Computed values

crystal, space group, system, experiment, method, remark, result
CuZn₂O₃, #156, -, -, r2SCAN, -, density of states within about 0.2 eV of the Fermi level 0.465 states/eV per atom
PtAs2, Pnnm, on the lattice of NiAs2, -, PBEsol, -, density of states within about 0.2 eV of the Fermi level 0.094 states/eV per atom
zirconium monosilicide, #194, -, -, PBE, "doubtful: the k-mesh, or the interpolation on it, may be too coarse", density of states within about 0.2 eV of the Fermi level 0.365 states/eV per atom; mean Fermi velocity 4.053 10⁵ m/s
TaN, P-62m, -1.6% uniaxial strain along [0001], -, RPBE, -, density of states within about 0.2 eV of the Fermi level 0.091 states/eV per atom
Au₂BiCl, #160, -, -, PBEsol, -, density of states within about 0.2 eV of the Fermi level 0.310 states/eV per atom; mean Fermi velocity 5.646 10⁵ m/s
Ta₃CN₂, #38, -, -, RPBE, -, density of states within about 0.2 eV of the Fermi level 0.217 states/eV per atom
TiTaRu₂, #225, P = 12 GPa, -, r2SCAN, doubtful, density of states within about 0.2 eV of the Fermi level 0.696 states/eV per atom
PbSi₂CGe₂, #156, in the unit cell of HfSi₂CGe₂, -, PBEsol, -, density of states within about 0.2 eV of the Fermi level 0.267 states/eV per atom
AgGaSSe, -, two-dimensional structure, -, PBEsol, -, density of states within about 0.2 eV of the Fermi level 0.681 states/eV per atom
ScIn₂P₂As, #187, -, -, PBE+D3(BJ), -, density of states within about 0.2 eV of the Fermi level 0.121 states/eV per atom
LaFe₂P₂, #139, biaxially strained by -1.6% in the (001) plane, -, r2SCAN, -, density of states within about 0.2 eV of the Fermi level 0.744 states/eV per atom
PdAu₃In, #156, -, -, PBE, -, density of states within about 0.2 eV of the Fermi level 0.357 states/eV per atom
TiNiAl₂, #139, +4.5% [001] uniaxial strain, -, BLYP, -, density of states within about 0.2 eV of the Fermi level 0.905 states/eV per atom; mean Fermi velocity 2.421 10⁵ m/s; spin polarisation near the Fermi level 13.66 %; largest spin moment on one atom 0.953 μB
RhCo, #166, -, -, PBE, -, density of states within about 0.2 eV of the Fermi level 1.495 states/eV per atom; mean Fermi velocity 3.498 10⁵ m/s; spin polarisation near the Fermi level -31.26 %; largest spin moment on one atom 1.864 μB
fcc nickel, -, -, "ordered moment = 0.6 μB (fcc, for Ni, 0 K, neutron diffraction), shear modulus = 77 GPa (approximate), Young's modulus = 200 GPa (fcc)", PBE, -, density of states within about 0.2 eV of the Fermi level 1.604 states/eV per atom; mean Fermi velocity 2.925 10⁵ m/s; spin polarisation near the Fermi level -79.03 %; largest spin moment on one atom 0.651 μB; shear modulus (Hill average) 93.05 GPa; Young's modulus (Hill average) 240.4 GPa
Co₂ZrSi₂, #139, biaxially strained by -2% in the (110) plane, -, PBE, -, "density of states within about 0.2 eV of the Fermi level 0.541 states/eV per atom; energy relative to the unstrained cell 14.16 meV/atom; mean in-plane stress, positive in tension -8.531 GPa"
Al₂AsSb, #123, P = 2 GPa, -, PBEsol, -, density of states within about 0.2 eV of the Fermi level 0.505 states/eV per atom
Mn₂FePd₃, #65, -, -, LAK, -, density of states within about 0.2 eV of the Fermi level 0.471 states/eV per atom; spin polarisation near the Fermi level -47.21 %; largest spin moment on one atom 3.950 μB
HfTiC₂, #123, -, -, PBE, -, density of states within about 0.2 eV of the Fermi level 0.146 states/eV per atom; shear modulus (Hill average) 177.1 GPa; Young's modulus (Hill average) 426.1 GPa; elastic constant C11 469.5 GPa; elastic constant C12 140.2 GPa; elastic constant C13 106.0 GPa
TiNiSi₄, #166, -, -, r2SCAN, -, density of states within about 0.2 eV of the Fermi level 0.334 states/eV per atom
hcp Ru, P63/mmc, +1.5% biaxial strain in the (0001) plane, -, WC, -, density of states within about 0.2 eV of the Fermi level 0.802 states/eV per atom; mean Fermi velocity 6.680 10⁵ m/s
Zr3CN2, I4/mmm, -, -, LDA, -, density of states within about 0.2 eV of the Fermi level 0.269 states/eV per atom
Nb₂Cr₂CN, #99, +3% [100] uniaxial strain, -, PBEsol, -, "density of states within about 0.2 eV of the Fermi level 0.457 states/eV per atom; energy relative to the unstrained cell 12.57 meV/atom; uniaxial stress, positive in tension 11.64 GPa"
Rb2MoCl6, Fm-3m, -, -, PBE, -, density of states within about 0.2 eV of the Fermi level 0.690 states/eV per atom; spin polarisation near the Fermi level 100 %; largest spin moment on one atom 1.609 μB